First-principles data

[hybrid DFT (HSE06)] wurtzite gallium mononitride in P6_3mc, Fe dopant on a Ga site neighboring a N self-interstitial (Fe_{Ga}–N_{i}), charge +1, spin 5/2, about C1 symmetry, nucleus: Ga with 4 N at 1.89 to 1.91 Å, 3.63 Å from the atom with the most spin (remark: a state with opposed spins is lower; not HSE06's ground state; the isotropic part lacks core polarization): isotropic ⁶⁹Ga hyperfine coupling a = -10.7 MHz, axial ⁶⁹Ga hyperfine coupling b (A∥ = a + 2b) = -1.71 MHz